DFT results

[HSE06 at r2SCAN's lattice] beta-gallium oxide (space group No. 12), Li_Ga-S_O, q = +2, 6-coordinate Ga and 4-coordinate O sites, point group C1 (approximately Cs): average S–O bond length over 2 bonds to the defect S = 1.578 Å, smallest bond length r(Li–O) at the defect centre = 1.775 Å